According to r2SCAN with HSE06 band edges, a N-on-S substitution (N_S) in cubic ordered Mg0.25Zn0.75S in P-43m, no. 215 has a number of unpaired electrons in the +2 charge state of 1, a number of unpaired electrons in the +1 charge state of 0.00, a number of unpaired electrons in the 0 charge state of 1 and a number of unpaired electrons in the -1 charge state of 0.00. According to r2SCAN with HSE06 band edges, a Se-on-P substitution (Se_P) in monoclinic SrP2 in P21/c, no. 14 (site 4e at 0.29 0.63 0.93) has a number of unpaired electrons in the +1 charge state of 0.00, a number of unpaired electrons in the 0 charge state of 1 and a number of unpaired electrons in the -1 charge state of 0.00. According to r2SCAN with HSE06 band edges, a F-on-O substitution (F_O) in monoclinic rubidium tungstate in C2/m, no. 12 (site 4i at 0.41 0 0.65) has a number of unpaired electrons in the +1 charge state of 0.00, a number of unpaired electrons in the 0 charge state of 1 and a number of unpaired electrons in the -1 charge state of 0.00. At the r2SCAN with HSE06 band edges level, a N-on-O substitution (N_O) in monoclinic Sr2CaMoO6 in P21/c, no. 14 (site 4e at 0.36 0.23 0.05) (remark: further charges may be stable) shows a number of unpaired electrons in the +3 charge state of 0.00, a number of unpaired electrons in the +2 charge state of 1 and a number of unpaired electrons in the -1 charge state of 0.00. According to r2SCAN with HSE06 band edges, a Sb-on-Ge substitution (Sb_Ge) in hexagonal Dy3CuGeSe7 in P63, no. 173 has a number of unpaired electrons in the +1 charge state of 0.00, a number of unpaired electrons in the 0 charge state of 1 and a number of unpaired electrons in the -1 charge state of 0.00. At the r2SCAN+rVV10 with HSE06 band edges level, the Tl vacancy (V_Tl) in monoclinic Rb3Tl2I5 in C2/m, no. 12 (remark: further charges may be stable) shows a number of unpaired electrons in the 0 charge state of 1 and a number of unpaired electrons in the -1 charge state of 0.00. According to r2SCAN+rVV10 with HSE06 band edges, S on In's site in InGaS3 in Cmc21 has a number of unpaired electrons in the +1 charge state of 0.00, a number of unpaired electrons in the 0 charge state of 1 and a number of unpaired electrons in the -1 charge state of 0.00. According to r2SCAN with HSE06 band edges, an O-on-N substitution (O_N) in orthorhombic La2NBr2F in Ibam, no. 72 (remark: further charges may be stable) has a number of unpaired electrons in the +1 charge state of 0.00 and a number of unpaired electrons in the 0 charge state of 1. At the r2SCAN with HSE06 band edges level, Cr on Ga's site in monoclinic Ga2S3 in Cc (site 4a at 0.16 0.4 0.49) shows a number of unpaired electrons in the +1 charge state of 2, a number of unpaired electrons in the 0 charge state of 3, a number of unpaired electrons in the -1 charge state of 4 and a number of unpaired electrons in the -2 charge state of 5. According to r2SCAN+rVV10 with HSE06 band edges, the H vacancy (V_H) in monoclinic C6H3Cl2OTl in P21/c, no. 14 (site 4e at 0.14 0.68 0.57) has a number of unpaired electrons in the 0 charge state of 1 and a number of unpaired electrons in the -1 charge state of 0.00. According to r2SCAN with HSE06 band edges, H at an interstitial site (H_i) in brannerite cadmium metavanadate has a number of unpaired electrons in the +1 charge state of 0.00 and a number of unpaired electrons in the 0 charge state of 1. According to r2SCAN with HSE06 band edges, a Mo-on-vanadium substitution (Mo_V) in maricite-type AgMgVO4 (remark: further charges may be stable) has a number of unpaired electrons in the +1 charge state of 0.00 and a number of unpaired electrons in the 0 charge state of 1. At the r2SCAN with HSE06 band edges level, a N-on-O substitution (N_O) in triclinic Sr3Ge2B6O16 in P-1, no. 2 (site 2i at 0.29 0.96 0.69) shows a number of unpaired electrons in the +1 charge state of 0.00, a number of unpaired electrons in the 0 charge state of 1 and a number of unpaired electrons in the -1 charge state of 0.00. At the r2SCAN with HSE06 band edges level, Mg on Ga's site in Sr3GaN3 in P63/m shows a number of unpaired electrons in the +3 charge state of 2, a number of unpaired electrons in the 0 charge state of 1 and a number of unpaired electrons in the -1 charge state of 0.00. According to r2SCAN+rVV10 with HSE06 band edges, N on Se's site in CsCdAsSe3 in P21/c (site 4e at 0.34 0.65 0.63) has a number of unpaired electrons in the +1 charge state of 0.00, a number of unpaired electrons in the 0 charge state of 1 and a number of unpaired electrons in the -1 charge state of 0.00. According to r2SCAN+rVV10 with HSE06 band edges, a Li-on-Hg substitution (Li_Hg) in tetragonal ordered Mg0.5Hg0.5Te in I-42d, no. 122 (remark: further charges may be stable) has a number of unpaired electrons in the 0 charge state of 1 and a number of unpaired electrons in the -1 charge state of 0.00. According to r2SCAN with HSE06 band edges, a N-on-O substitution (N_O) in beta-cesium sulfate (site 4c at 0.2 0.25 0.45) has a number of unpaired electrons in the +1 charge state of 2, a number of unpaired electrons in the 0 charge state of 1 and a number of unpaired electrons in the -1 charge state of 0.00. According to r2SCAN with HSE06 band edges, an Al-on-Mg substitution (Al_Mg) in tilasite (CaMg(AsO4)F) has a number of unpaired electrons in the +1 charge state of 0.00, a number of unpaired electrons in the 0 charge state of 1 and a number of unpaired electrons in the -1 charge state of 0.00. According to r2SCAN with HSE06 band edges, antisite Li on the Pd sublattice (Li_Pd) in orthorhombic Li2PdO2 in Immm, no. 71 (remark: further charges may be stable) has a number of unpaired electrons in the 0 charge state of 1 and a number of unpaired electrons in the -1 charge state of 0.00. At the r2SCAN+rVV10 with HSE06 band edges level, a F-on-Se substitution (F_Se) in 2H-molybdenum sulfide selenide in P63mc, no. 186 shows a number of unpaired electrons in the +1 charge state of 0.00, a number of unpaired electrons in the 0 charge state of 1 and a number of unpaired electrons in the -1 charge state of 0.00. At the r2SCAN+rVV10 with HSE06 band edges level, an As-on-Se substitution (As_Se) in beta-germanium diselenide (site 4e at 0.43 0.17 0.4) shows a number of unpaired electrons in the +1 charge state of 0.00, a number of unpaired electrons in the 0 charge state of 1 and a number of unpaired electrons in the -1 charge state of 0.00. According to r2SCAN+rVV10 with HSE06 band edges, a N-on-Se substitution (N_Se) in monoclinic Ag2CdSnSe3S in Cm, no. 8 (site 4b at 0.12 0.24 0.74) (remark: further charges may be stable) has a number of unpaired electrons in the 0 charge state of 1 and a number of unpaired electrons in the -1 charge state of 0.00. At the r2SCAN with HSE06 band edges level, a La-on-Sr substitution (La_Sr) in orthorhombic Sr2ZnS3 in Pnma, no. 62 (site 4c at 0.08 0.25 0.21) (remark: further charges may be stable) shows a number of unpaired electrons in the +1 charge state of 0.00 and a number of unpaired electrons in the 0 charge state of 1. At the r2SCAN with HSE06 band edges level, Sb on Ge's site in GeSiS4 in I-4 shows a number of unpaired electrons in the +1 charge state of 0.00, a number of unpaired electrons in the 0 charge state of 1 and a number of unpaired electrons in the -1 charge state of 0.00.